Computed values

| formula | symmetry | case | functional | remark | result |
|---|---|---|---|---|---|
| MoAlSi | C2 | (20-1) slab | the study of adsorption in HSE06 (starting from r2SCAN's structures) | - | adsorption energy of H by HSE06 -0.47 eV; adsorption energy of N by HSE06 -1.19 eV; adsorption energy of H less that of N by HSE06 0.71 eV |
| TaPt9In2 | P-3m1 | (0001) slab | the study of adsorption in HSE06 (starting from r2SCAN's structures) | - | adsorption energy of H by HSE06 -0.79 eV; adsorption energy of S by HSE06 -1.27 eV; adsorption energy of H less that of S by HSE06 0.48 eV |
| PdHf8C4Br8 | P3m1 | (0001) slab | the study of adsorption in HSE06 (starting from r2SCAN's structures) | - | adsorption energy of H by HSE06 0.64 eV |
| SrZn2Ga2N4 | P4/m | (110) slab, slab: large | the study of adsorption in HSE06 (starting from r2SCAN's structures) | at this coverage | adsorption energy of H by HSE06 -0.50 eV |
| Ti28Au12Si2C21 | P-1 | (001) surface | the study of adsorption in HSE06 (starting from r2SCAN's structures) | - | adsorption energy of H by HSE06 -0.37 eV; adsorption energy of Cl by HSE06 -0.97 eV; adsorption energy of H less that of Cl by HSE06 0.61 eV |
| BaNi3As2 | C2/m | (001) slab | the study of adsorption in HSE06 (starting from r2SCAN's structures) | - | adsorption energy of H by HSE06 -0.27 eV; adsorption energy of S by HSE06 -1.26 eV; adsorption energy of H less that of S by HSE06 0.99 eV |
| NbMoBC | Cmcm | (010) slab | the study of adsorption in HSE06 (starting from r2SCAN's structures) | - | adsorption energy of H by HSE06 0.09 eV |
| α-LiMgN | F-43m | (110) slab | the study of adsorption in HSE06 (starting from r2SCAN's structures) | at this coverage | adsorption energy of H by HSE06 -1.08 eV |
| Sr4SiTeSe | Cc | (010) slab | the study of adsorption in HSE06 (starting from r2SCAN+rVV10's structures) | - | adsorption energy of H by HSE06 -0.39 eV |
| spinel CdIn2S4 | - | (311) slab, slab: large | the study of adsorption in HSE06 (starting from r2SCAN+rVV10's structures) | - | adsorption energy of H by HSE06 -0.89 eV |
| Mg3Pd20Si6 | Fm-3m | (111) slab | the study of adsorption in HSE06 (starting from r2SCAN's structures) | - | adsorption energy of H by HSE06 -0.40 eV |
| IrB | Cmcm | (100) slab | the study of adsorption in HSE06 (starting from r2SCAN's structures) | - | adsorption energy of H by HSE06 -0.41 eV; adsorption energy of S by HSE06 -0.31 eV; adsorption energy of H less that of S by HSE06 -0.10 eV |